{"compound": "intermetallic Pd7Ag5", "space_group": "Pmm2, No. 25", "system": "neutral silver vacancy (next to 6 Ag and 6 Pd), 36-atom simulation cell, Pd-rich chemical potentials", "method": "DFT (r2SCAN)", "formation energy [eV]": 1.07}
{"compound": "barium uranium cobalt oxide Ba2UCoO6", "space_group": "Fm-3m, No. 225", "method": "DFT (r2SCAN)", "largest spin moment on one atom [μB]": 2.568}
{"compound": "CuAg3Sn2S4Se2", "space_group": "P1, No. 1", "method": "PET-OMAD-S (machine-learned potential)", "transverse speed of sound in a polycrystal [km/s]": 1.635, "elastic Debye temperature [K]": 191.8}
{"compound": "Pd3Ag2Al", "space_group": "C2/m", "system": "Cd substituting for Al, 1 in 6", "method": "DFT (PBEsol)", "density of states within about 0.4 eV of the Fermi level [states/eV per atom]": 0.263}
{"compound": "intermetallic Rh3Al4", "space_group": "R-3m, No. 166", "system": "(0001) surface, film 13.4 angstroms in thickness", "method": "DFT (r2SCAN)", "density of states within about 0.2 eV of the Fermi level [states/eV per atom]": 0.450}
{"compound": "InSb5Te9", "space_group": "P1, No. 1", "method": "HSE06+D3(BJ)", "computed widest gap near the Fermi level [eV]": 0.295, "computed gap between filled and empty levels [eV]": 0.295}
{"compound": "A15 Mo3Pt", "space_group": "Pm-3n", "system": "Sn substituting for Pt, 1 in 8", "method": "WC", "density of states within about 0.4 eV of the Fermi level [states/eV per atom]": 0.942}
{"compound": "TiTa2Si2", "space_group": "P4/mbm", "system": "(100) surface, 6.6 Å film", "method": "DFT (r2SCAN)", "density of states within about 0.2 eV of the Fermi level [states/eV per atom]": 0.960}
{"compound": "MoVS3Te", "space_group": "P-6m2, No. 187", "method": "r2SCAN+D3(BJ)", "lattice constant a [Å]": 3.254, "lattice constant c [Å]": 25.25}
{"compound": "niobium tungsten silicide Nb4WSi3", "space_group": "I4/mcm, No. 140", "system": "(101) surface, film 6.7 angstroms in thickness", "method": "hybrid DFT (HSE06)", "work function [eV]": 4.01}
{"compound": "Zr4SiC2", "space_group": "P21/m, No. 11", "system": "neutral interstitial carbon, 28-atom supercell", "method": "DFT (r2SCAN)", "density of states within about 0.4 eV of the Fermi level [states/eV per atom]": 0.415}
{"compound": "Mg2CdS2Se", "space_group": "Cmc21, No. 36", "system": "(010) surface, film 3.6 angstroms in thickness", "method": "HISS", "remark": "doubtful: it includes the strain energy of another functional's geometry", "surface energy [J/m2]": 0.39}